First-principles data

| formula | system | method | remark | magnetic moment summed over the atomic spheres of the H2O at 13.3 fs [μB] | magnetic moment summed over the atomic spheres of the H2O at 28.3 fs [μB] | magnetic moment summed over the atomic spheres of the H2O at 47.8 fs [μB] | magnetic moment summed over the atomic spheres of the H2O at 70.3 fs [μB] | magnetic moment summed over the atomic spheres of the H2O at 97.3 fs [μB] |
|---|---|---|---|---|---|---|---|---|
| hydroxylated monoclinic HfO2(-111), with 2.3 terminal OH and 2.3 bridging OH per nm², then modified (added HCl: 0.8 per nm²) | recoil ejection of H2O from the surface, kick along the outward normal to the group H2O as a whole, which has 1 O-Hf bond to the surface and whose O lies 0.59 Å below the highest atom, 1.31 nm² cell at 0 K, one trajectory after a recoil of 1.709 eV | r2SCAN molecular dynamics | may be off, as the trajectory didn't conserve energy well | 0.00 | 0.00 | 0.00 | 0.00 | 0.00 |